With r²SCAN+rVV10, we obtain for ordered AlTe₀.₅Se₀.₅ (space group R3m) (remark: doubtful) an electron band mass of 0.41 m0.
With rev-vdW-DF2, we obtain for ordered W₀.₅Mo₀.₅S₂ (space group P3̄m1) a theoretical density of 6.294 g cm⁻³, an avg. NN distance r_NN of 2.413 angstrom, a length of lattice vector a of 3.170 angstrom, a c lattice constant of 24.75 angstrom and an average nearest-neighbor distance at the 3-coordinate S site of 2.413 angstrom.
Calculations on NbTiC₂ (space group P4/mmm) with PET-OMat-S (machine-learned potential) yield a volume per atom of 11 Å³/atom.
Calculations on Bi₄CdTe₇ (space group P3̄m1) (at p = 4 GPa) with GLLB-SC yield a calculated band gap of 0.4 eV.
With PBE, we obtain for AlGa₂P₃ (space group I4̄m2) (in the Ga₂AlAs₃ lattice) a Voigt–Reuss–Hill shear modulus of 42.76 GPa, a Hill-averaged Young's modulus of 95.67 GPa, an elastic stiffness coefficient c11 of 103.5 GPa, an elastic stiffness coefficient c12 of 2.63 GPa and an elastic stiffness coefficient c13 of 19.41 GPa.
Calculations on TiAl₂PbO₆ (space group I4̄2m) with MACE-MPA-0 (machine-learned potential) (remark: without LO-TO splitting) yield a highest-frequency Γ mode without LO–TO splitting of 738 cm-1.
With PBE, we obtain for AlAg₃Co₂ (space group P2/m) (in the Co₂Ag₃Cu lattice) a net magnetization of 0.5 μ_B/atom.
With PBE+D3(BJ), we obtain for demicheleite-(Cl) (BiSCl) (-3% uniaxial deformation along [010]) a m_h* (harmonic average over directions) of 0.699 m0, a strain energy of 4.196 meV atom⁻¹ and a longitudinal stress in uniaxial tension (+) or compression (−) of -1.721 GPa.